1. (0001)-oriented wurtzite GaN between short-circuited nitrogen-terminated TaN(111) electrodes, tFE = 8 cation layers, TaN (rock salt) strained to the FE, abrupt interfaces, single domain: r2SCAN+rVV10 (remark: not checked against measurements; an electrode reconstructed) zero-field Pz of the mid-film structure (layered hexagonal reference) 133.1 μC/cm2, electric flux density D at mid-thickness of the film 132.2 μC/cm2, strain normal to the interface at the film's mid-thickness, taking bulk with the same in-plane lattice as zero -0.1 %
2. polar Pca2_1 Hf₀.₅Zr₀.₅O₂(111) slab between the (0001) faces of two ruthenium electrodes shorted together, 6 cation planes thick, ordered alloy, hcp Ru strained to fit the film, abrupt single-domain model, polarization counted from cubic fluorite, with Si in place of all the outermost cations at its top interface, polarized away from the top interface: r2SCAN+rVV10 (remark: not checked against measurements; the film became distorted at an interface) normal component of the zero-field polarization for the geometry of the film's central layers, measured from centrosymmetric cubic fluorite 35.7 μC/cm2, electric flux density D at mid-thickness of the film 36.6 μC/cm2, strain normal to the interface at the film's mid-thickness, taking bulk with the same in-plane lattice as zero -0.2 %, average out-of-plane polar displacement of cations relative to anions in the bulk 0.17 Å
3. short-circuited SrRuO₃/BaTiO₃/SrRuO₃ (001) capacitor with a tetragonal P4mm film and SrO-terminated electrodes, tFE = 25 cation layers, TiO₂-terminated, cubic perovskite SrRuO₃ strained to the FE lattice, sharp interfaces, single domain: r2SCAN+rVV10 (remark: not checked against measurements; a band edge is near the Fermi level in r2SCAN+rVV10, so carriers may spill into the film) out-of-plane polarization of the mid-film structure, evaluated at zero field 26.8 μC/cm2, electric flux density D at mid-thickness of the film 25.9 μC/cm2
4. polar Pca2_1 Hf₀.₅Zr₀.₅O₂(001) slab between the (111) faces of two rhodium electrodes shorted together, 8-cation-layer film, cation-ordered, fcc Rh electrodes strained to the film's lattice, monodomain, sharp interfaces, polarization referenced to the cubic fluorite phase: r2SCAN+rVV10 (remark: not checked against measurements; the electrode is strained by up to 5.4%) normal component of the zero-field polarization for the geometry of the film's central layers, measured from centrosymmetric cubic fluorite 59.3 μC/cm2, electric flux density D at mid-thickness of the film 60.0 μC/cm2, strain normal to the interface at the film's mid-thickness, taking bulk with the same in-plane lattice as zero -0.3 %